DFT results

Formula & Space group & Case & Method & Result \\
\hline
Nb2TaK3O9 & Amm2, #38 & neutral K vacancy (site 2 of 2), 30-atom supercell, referenced to the pure elements & SevenNet-l3i5 (machine-learned potential) & formation energy 4.03 eV \\
Ca2P & R-3m, #166 & (11-20) slab, t_film = 10.4 Å & r²SCAN & electron work function 2.93 eV \\
PtSnS2Se2 & P2/m, #10 & - & optB86b-vdW & theoretical lowest direct bandgap 0.548 eV \\
SrBaF4 & R-3m, #166 & (11-20) slab, t_film = 8.6 Å & HSE06@PBE & E_vac − E_CBM 0.79 eV \\
SnSi3 & C2/m, #12 & (110) slab, 3.9-Å-thick slab passivated with hydrogen & PBE0@PBE & ionization potential (IP) 6.54 eV \\
Pb2ClI3 & P3m1 & neutral H interstitial, 36-atom cell & HSE06@PBE & theoretical largest spacing between adjacent energy levels near the Fermi level 2.059 eV; theoretical E_LUMO − E_HOMO 0.470 eV; net magnetic moment of the simulation cell (spin only) 1 Bohr magnetons; largest single-site spin moment (m_max) 0.069 Bohr magnetons \\
Ga5P4As & R3m & - & MACE-MPA-0 (machine-learned potential) & c44 37.39 GPa \\
BeNi & Pm-3m & (110) surface, 7.3 Å film & r²SCAN & density of electronic states g(E) within roughly 0.2 eV on either side of the Fermi level 0.460 states/eV per atom \\